Calculated properties

When K₂PtS₂ in Immm, No. 71 is calculated with r2SCAN+rVV10, the magnetic moment is 0.00 μ_B/atom.
When Li₃Nb₃TeO₁₂ in P1, No. 1 is calculated with r²SCAN, the magnetic moment is 0.00 μ_B/atom.
We ran r²SCAN on SrCeO₃ in Pnma, No. 62 and found that its magnetic moment is 0.00 μ_B/atom.
We ran HSE06 on MgZn₂S₃ in Cmc2₁, No. 36 and found that its magnetic moment is 0.00 μ_B/atom.
We ran HSE06 on BaGa2Se4 in P1 and found that its magnetic moment is 0.00 μ_B/atom.
We ran r²SCAN on Ac4BiTe3 in I4/mmm and found that its magnetic moment is 0.00 μ_B/atom.
When Sr₃P₂ in I4̄2d, No. 122 is calculated with r²SCAN, the magnetic moment is 0.00 μ_B/atom.
We ran r²SCAN on GaAlTe₃ in Cc, No. 9 and found that its magnetic moment is 0.00 μ_B/atom.
We ran HSE06 on BaLa₄Ti₄O₁₅ in P3c1, No. 158 and found that its magnetic moment is 0.00 μ_B/atom.
We ran r²SCAN on Mg₃ZnO₄ in Pmn2₁, No. 31 and found that its magnetic moment is 0.00 μ_B/atom.
We ran optB86b-vdW on 1T-ZrS₂ and found that its magnetic moment is 0.00 μ_B/atom.
When Nd₃B₂N₃ in Cmmm, No. 65 is calculated with r²SCAN (remark: 4f moments left out), the magnetic moment is 0.00 μ_B/atom.
When Sm3(BO3)S3 in P-1 is calculated with r²SCAN (remark: 4f moments left out), the magnetic moment is 0.00 μ_B/atom.
When Ca2ScNi7P3 in I-4m2 is calculated with r²SCAN, the magnetic moment is 0.00 μ_B/atom.
When K8As2Te in R-3m is calculated with r2SCAN+rVV10, the magnetic moment is 0.00 μ_B/atom.
We ran r²SCAN on Ni₃Zn₄ in P6₃/m, No. 176 and found that its magnetic moment is 0.00 μ_B/atom.